crystal & space group & case & functional & remark & result \\
\hline
Pd2InO4 & I41/a & neutral missing Pd atom (V_Pd), 28-atom cell, from the pure elements & PET-OMAD-S (machine-learned potential) & - & defect formation energy 3.79 eV \\
Ga6P5Sb & P3m1 & - & r²SCAN+rVV10 & - & calculated gap between filled and empty levels 0.000 eV \\
IrCu2Al4 & Cmmm & Ag substituting for Cu, 25% Ag & DFT-LDA & - & density of states within about 0.4 eV of the Fermi level 0.233 states/eV per atom \\
Pd2Au2Ag3 & C2/m & (110) surface, 7.3 Å film & HSE06 hybrid DFT & doubtful: it includes the strain energy of another functional's geometry & surface energy 1.22 J/m² \\
Pb7S5Se2 & P-1 & (010) surface, 8.5 Å film & HSE06 hybrid DFT & - & calculated smallest direct gap 1.079 eV \\
Ta3Ni2 & I4/mmm & (110) surface, 8.9 Å film & DFT-LDA & doubtful: it includes the strain energy of another functional's geometry & surface energy 2.73 J/m² \\
MgSnF6 & R-3 & (11-20) surface, 13.3 Å film & HSE12 & - & electron affinity 3.83 eV \\
Sr2Zn3Ga4Si & P-4m2 & neutral missing Ga atom (V_Ga) (site 3 of 3), 30-atom cell, from the pure elements & r²SCAN+rVV10 & - & defect formation energy 1.19 eV \\
Y2CuTe & Cmcm & - & PET-OMat-S (machine-learned potential) & without LO-TO splitting & top optical phonon 174 cm⁻¹ \\
Ta3B2 & P4/mbm & substitutional vanadium on the Ta site (12-fold site), 1 in 18 & SevenNet-l3i5 (machine-learned potential) & - & substitution energy -0.24 eV \\
Ca3PdNi & P21/m & (010) surface, 8.3 Å film & r2SCAN meta-GGA & - & surface energy 0.84 J/m² \\
AgPb2ClBr4 & C2/m & (100) surface, 11.9 Å film & PBEsol+D3(BJ) & - & ionization potential 6.36 eV \\